r2SCAN predicts that an O atom (bonded to 1 In, 1 Ga and 1 Zn at 1.85 to 2.17 Å) in amorphous In-Ga-Zn oxide (In:Ga:Zn = 3:2:1) (defect-free, quenched sample 6) (remark: such values missed their lab check; a learned potential made the glass) has a quadrupole coupling C_Q of ¹⁷O of 4.85 MHz and a field-gradient asymmetry η of 0.57. HSE06 on r²SCAN geometries gives an O atom (bonded to 3 Ga; 3.85 Å from the defect) at interstitial H (charge -1; as a hydroxyl; nearest metals Ga at 2.5 Å, Ga at 2.5 Å, Ga at 2.6 Å, Ga at 2.6 Å and Ga at 3.0 Å) in amorphous InGaO_x (In/Ga = 1/5) (remark: such values missed their lab check; a learned potential made the glass; metals trap two of the electrons, and in HSE06 such forms are almost never as stable as charge +1) a quadrupole coupling C_Q of ¹⁷O of 3.41 MHz. r2SCAN gives an O atom (bonded to 3 Ga; 2.37 Å from the defect) at interstitial H (charge +1; as a hydroxyl; nearest metals Ga at 2.4 Å, Ga at 2.5 Å, Ga at 2.9 Å, Ga at 3.0 Å and Ga at 3.0 Å) in amorphous Ga-Zn oxide (Ga:Zn = 5:1) (remark: such values missed their lab check; a learned potential made the glass) a quadrupole coupling C_Q of ¹⁷O of 3.35 MHz and a field-gradient asymmetry η of 0.39. HSE06 on r²SCAN geometries gives an O atom (bonded to 2 In, 1 Ga and 1 Zn; to 2 In and 1 Zn without the defect; 2.85 Å from the defect) at interstitial H (charge +1; as a hydroxyl; nearest metals Zn at 2.4 Å, Zn at 2.5 Å, In at 2.5 Å, Ga at 2.7 Å and In at 2.7 Å) in a-In–Ga–Zn–O with cation ratio In:Ga:Zn = 2:1:3 (remark: such values missed their lab check; a learned potential made the glass; includes a lasting rearrangement of the glass) a quadrupole coupling C_Q of ¹⁷O of -2.48 MHz. r2SCAN gives an O atom (bonded to 4 In at 2.07 to 2.44 Å) in amorphous In-Ga oxide (In:Ga = 2:1) (defect-free, quenched sample 6) (remark: such values missed their lab check; a learned potential made the glass) a quadrupole coupling C_Q of ¹⁷O of 3.31 MHz and a field-gradient asymmetry η of 0.70. r2SCAN gives an O atom (bonded to 2 In and 1 Ga; 2.71 Å from the defect) at an O vacancy holding one H (charge -1; as H on metal; the missing O was bonded to 3 In and 1 Ga; nearest metals Ga at 1.8 Å, In at 2.2 Å, In at 2.4 Å, In at 2.7 Å and Ga at 2.8 Å) in amorphous InGaO_x (In/Ga = 1/2) (remark: such values missed their lab check; a learned potential made the glass; metals trap two of the electrons, and in HSE06 such forms are almost never as stable as charge +1; includes a lasting rearrangement of the glass) a quadrupole coupling C_Q of ¹⁷O of 5.14 MHz and a field-gradient asymmetry η of 0.81. LAK on r²SCAN geometries predicts that an O atom (neighbours Ga at 1.81 Å (which has 4 O), Ga at 1.81 Å (4 O); 2.63 Å from the defect) at an O vacancy with one H 3.4 Å away (charge +1; as H on metal; the missing O was bonded to 2 Ga and 1 Zn; the metals nearest to the vacant site are Ga at 1.7 Å, Ga at 2.0 Å, Zn at 2.1 Å, Ga at 3.3 Å and Zn at 3.4 Å) in amorphous GaZnO_x (Ga/Zn = 2/1) (remark: such values missed their lab check; a learned potential made the glass; the sign means little, as η is near 1) has a quadrupole coupling C_Q of ¹⁷O of -4.67 MHz and a field-gradient asymmetry η of 0.94. HSE06 on r²SCAN geometries gives an O atom (bonded to 3 In and 1 Ga at 1.98 to 2.47 Å) in amorphous In-Ga-Zn oxide (In:Ga:Zn = 3:1:1) (defect-free, quenched sample 7) (remark: such values missed their lab check; a learned potential made the glass; the sign means little, as η is near 1) a quadrupole coupling C_Q of ¹⁷O of 2.17 MHz. r2SCAN predicts that an O atom (bonded to 2 In and 1 Ga at 1.84 to 2.14 Å) in a-In–Ga–Zn–O with cation ratio In:Ga:Zn = 1:2:1 (defect-free quenched configuration #8) (remark: such values missed their lab check; a learned potential made the glass) has a quadrupole coupling C_Q of ¹⁷O of 4.49 MHz and a field-gradient asymmetry η of 0.51. HSE06 on r²SCAN geometries predicts that an O atom (bonded to 2 In and 1 Ga at 1.87 to 2.12 Å) in amorphous InGaO_x (In/Ga = 1/1) (defect-free quenched configuration #8) (remark: such values missed their lab check; a learned potential made the glass) has a quadrupole coupling C_Q of ¹⁷O of 6.50 MHz. r2SCAN gives an O atom (bonded to 1 In and 3 Zn at 1.91 to 2.22 Å) in amorphous In-Zn oxide (In:Zn = 1:2) (defect-free, quenched sample 5) (remark: such values missed their lab check; a learned potential made the glass) a quadrupole coupling C_Q of ¹⁷O of 2.11 MHz and a field-gradient asymmetry η of 0.41. r2SCAN gives an O atom (bonded to 2 In and 2 Ga at 1.89 to 2.52 Å) in a-In–Ga–Zn–O with cation ratio In:Ga:Zn = 2:3:1 (defect-free quenched configuration #8) (remark: such values missed their lab check; a learned potential made the glass) a quadrupole coupling C_Q of ¹⁷O of 3.54 MHz and a field-gradient asymmetry η of 0.57.